Crystal, Case, Functional, Remark, Result
gaseous GeF4(NHMe2)⁻, "doublet, in loosely held pieces, anion of: (dimethylamine)tetrafluorogermanium", ωB97X-D3(BJ), -, Hirshfeld partial charge on germanium 0.36 e; lowest Hirshfeld (stockholder) charge at any one fluorine centre -0.34 e; highest Hirshfeld charge on any F atom -0.29 e; Hirshfeld atomic spin population of germanium 0.62; minimum F atomic spin population (Hirshfeld) 0.04; highest fluorine atomic spin population (Hirshfeld) 0.15
gaseous GeF4, name: germanium tetrafluoride, ωB97X-D3(BJ), -, Hirshfeld partial charge on germanium 0.77 e; Hirshfeld charge per F atom -0.19 e
gaseous GeH(SiH3)⁻, "doublet, anion of: hydrido(silyl)germanium", ωB97X-D3(BJ), -, Hirshfeld partial charge on germanium -0.46 e; Hirshfeld net atomic charge of the lone H substituent at the central Ge -0.15 e; silyl group charge (Hirshfeld) -0.38 e; Hirshfeld atomic spin population of germanium 0.82; Hirshfeld spin population of the monatomic H ligand on the central Ge 0.03; net spin on the silyl (SiH₃) ligand in the Hirshfeld scheme 0.15
gaseous GeCl3(StBu)⁻, "doublet, anion of: (tert-butanethiolato)trichlorogermane", ωB97X-D3(BJ), -, Hirshfeld partial charge on germanium 0.22 e; lowest Hirshfeld (stockholder) charge at any one chlorine centre -0.34 e; highest Hirshfeld charge on any Cl atom -0.26 e; Hirshfeld charge on the tert-butanethiolato ligand -0.28 e; Hirshfeld atomic spin population of germanium 0.41; minimum Cl atomic spin population (Hirshfeld) 0.07
gaseous GeH2Br⁺, "singlet, cation of: bromogermyl radical", ωB97X-D3(BJ), -, Hirshfeld partial charge on germanium 0.73 e; Hirshfeld charge per H atom 0.05 e; Hirshfeld partial charge on bromine 0.17 e
gaseous Ge(OH)⁺, "singlet, cation of: hydroxogermanium", ωB97X-D3(BJ), -, Hirshfeld partial charge on germanium 0.97 e; sum of Hirshfeld atomic charges over the OH ligand 0.03 e
gaseous GeMe3(OMe), name: methoxytrimethylgermane, ωB97X-D3(BJ), -, Hirshfeld partial charge on germanium 0.47 e; least positive Hirshfeld (stockholder) charge on one coordinated methyl group -0.09 e; most positive net charge on a single CH3 ligand from Hirshfeld population analysis -0.07 e; Hirshfeld charge on the methoxy ligand -0.22 e
gaseous GeHMe2Cl⁻, "doublet, anion of: chlorodimethylgermane", ωB97X-D3(BJ), the ion is at best metastable, Hirshfeld partial charge on germanium 0.12 e; Hirshfeld net atomic charge of the lone H substituent at the central Ge -0.14 e; sum of Hirshfeld atomic charges within each CH3 ligand -0.20 e; Hirshfeld partial charge on chlorine -0.57 e; Hirshfeld atomic spin population of germanium 0.61; Hirshfeld spin population of the monatomic H ligand on the central Ge 0.11
gaseous Ge(NH2)2⁺, "doublet, cation of: diamidogermanium", ωB97X-D3(BJ), -, Hirshfeld partial charge on germanium 0.73 e; stockholder (Hirshfeld) charge on each amido group 0.13 e; Hirshfeld atomic spin population of germanium 0.58; spin population per NH2 ligand (Hirshfeld) 0.21
gaseous GeClBr⁺, "doublet, cation of: bromochlorogermylene", ωB97X-D3(BJ), -, Hirshfeld partial charge on germanium 0.70 e; Hirshfeld partial charge on chlorine 0.10 e; Hirshfeld partial charge on bromine 0.20 e; Hirshfeld atomic spin population of germanium 0.53; Hirshfeld atomic spin population of chlorine 0.19; Hirshfeld atomic spin population of bromine 0.27
gaseous GeMe3(NEtMe)⁺, "doublet, cation of: (ethylmethylamino)trimethylgermane", ωB97X-D3(BJ), -, Hirshfeld partial charge on germanium 0.49 e; sum of Hirshfeld atomic charges within each CH3 ligand 0.00 e; net Hirshfeld charge on the ethylmethylamide ligand 0.51 e; Hirshfeld atomic spin population of germanium 0.02; Hirshfeld spin population ρ_spin of each coordinated methyl group 0; Hirshfeld spin on the ethylmethylamide ligand 0.94
gaseous GeMe2(OMe)2, name: dimethoxydimethylgermane, ωB97X-D3(BJ), -, Hirshfeld partial charge on germanium 0.52 e; sum of Hirshfeld atomic charges within each CH3 ligand -0.05 e; Hirshfeld charge on each methoxy ligand -0.21 e
gaseous GeH3Br, name: bromogermane, ωB97X-D3(BJ), -, Hirshfeld partial charge on germanium 0.30 e; Hirshfeld charge per H atom -0.05 e; Hirshfeld partial charge on bromine -0.16 e
gaseous GeH2⁺, "doublet, in loosely held pieces, cation of: germylene", ωB97X-D3(BJ), -, Hirshfeld partial charge on germanium 0.82 e; Hirshfeld charge per H atom 0.09 e; Hirshfeld atomic spin population of germanium 0.95; Hirshfeld spin population on each H atom 0.02
gaseous GeF2Cl2⁻, "doublet, anion of: dichlorodifluorogermane", ωB97X-D3(BJ), -, Hirshfeld partial charge on germanium 0.31 e; Hirshfeld charge per F atom -0.30 e; Hirshfeld charge per Cl atom -0.36 e; Hirshfeld atomic spin population of germanium 0.46; Hirshfeld spin population on each F atom 0.04; Hirshfeld spin population on each Cl atom 0.23
gaseous Ge(SH)4⁻, "doublet, anion of: tetrakis(sulfanyl)germane", ωB97X-D3(BJ), -, Hirshfeld partial charge on germanium 0.11 e; least positive Hirshfeld charge on one sulfanyl ligand -0.31 e; most positive Hirshfeld charge on one sulfanyl ligand -0.24 e; Hirshfeld atomic spin population of germanium 0.37; lowest Hirshfeld spin population on one sulfanyl ligand 0.05; highest Hirshfeld spin population on one sulfanyl ligand 0.26